[LAK on r2SCAN geometries] a-InGaZnO4 model prepared by cooling at 270 K/ps, In atom (bonded to 5 O; 3.59 Å from the defect) at an O vacancy holding one H (charge -1; as H on metal; the missing O was bonded to 2 In, 1 Ga and 1 Zn; nearest metals Ga at 1.8 Å, Zn at 1.9 Å, In at 2.3 Å, In at 3.5 Å and In at 3.6 Å) (remark: such values missed their lab check, which had only other elements; a learned potential made the glass; metals trap two of the electrons, and in HSE06 such forms are almost never as stable as charge +1; includes a lasting rearrangement of the glass): QCC C_Q for In-115 = -137 MHz
[hybrid DFT (HSE06)] wurtzite AlN (P63mc), C on Al's site, charge -1, C relaxed off the site: shortest C–N distance among the neighbors of C and of its initial site = 1.56 Å, C–N stretching force constant for the nearest N among the neighbors of C and of its initial site = 6.0 eV/Å², C–N distance for the 2nd to 3rd nearest N atoms among the neighbors of C and of its initial site = 1.58 Å, C–N bond-stretching force constant k (2nd–3rd closest N among the neighbours of C and of its original site) = 5.5 eV/Å², carbon–aluminum separation (2 closest Al atoms neighbouring C or its initial position) = 2.23 Å, spring constant for stretching between carbon and each of the 2 closest aluminum atoms adjacent to it or to its initial position = 3.4 eV/Å²
[HISS] an O vacancy with added N near the interface of amorphous Al2O3 on amorphous InGaZnO4, 6.4 Å into the amorphous InGaZnO4 from interface 1 (remark: one site in one model; the defect moves or rebonds away from this site; a lower structure may be missing; the passivant doesn't stay bonded at the defect; includes a wider rearrangement of the stack; not checked against measurements): binding energy with respect to atomic N (positive = exothermic binding) at E_F = E_V of amorphous InGaZnO4 = 6.41 eV
[ωB97M-V/SMD//B3LYP-D4] OH⁻ attack on Ge(SiH3)(OH)2–H (molecular model of SiGe) in water with rupture of the Ge–H bond, 3 further explicit waters, etchant at 1 mol/L, associative path (remark: this method missed its lab check): ΔG of the product complex vs. separated reactants (25 °C) = -11.4 kJ mol⁻¹
[ωB97M-V//PBE0-D3(BJ)] gas-phase reaction Hf(CH3)2Cp2 → Hf(cyclo[CCHCHCHCH])(CH3)Cp + CH4 (remark: this method missed its lab check on main-group barriers): enthalpy of activation at 298 K for a single step = 242.2 kJ mol⁻¹
[rev-vdW-DF2] the reaction Co(Cp)* + H* → Co* + CpH* on Al/Co-terminated CoAl(110) (remark: the saddle is only one stage's, and another may be higher; the barrier may be too low, as DFT didn't follow the whole path; DFT didn't follow the whole path): Co–C distance in the transition state, breaking bond = 2.88 Å, C-H bond length in the transition state (forming bond) = 1.11 Å, magnitude of the TS imaginary frequency with the slab atoms held fixed = 28 cm-1, net Bader charge on the adsorbate in the activated complex = -0.84 e, change in forward activation energy on including zero-point energy = 0.00 eV
[r2SCAN-D4//ωB97X-D3(BJ)] gaseous MoH4, name: molybdenum tetrahydride (remark: the singlet is spin-contaminated, so the true gap is probably about twice this): ΔE(triplet → singlet) excluding zero-point energy = 0.55 eV
[r2SCAN + Landauer transport] interstitial C at the asymmetric 61.9° grain boundary (1 -5 5)/(-7 -1 1) (Σ17) in bcc Mo, site ranked 54 of 64 from the most stable by a learned potential, 0.71 solute atoms per nm² (remark: this method missed its lab check on pure metals' clean boundaries): increase in resistance-area product over the clean boundary = 0.031 fΩ m², specific resistance = 0.983 fΩ m², average reflection probability R for electrons incident from the (1 -5 5) grain = 52.9 %, average reflection probability R for electrons incident from the (-7 -1 1) grain = 55.5 %, Landauer conductance per unit cross-sectional area = 0.5510 ×10¹⁵ S/m²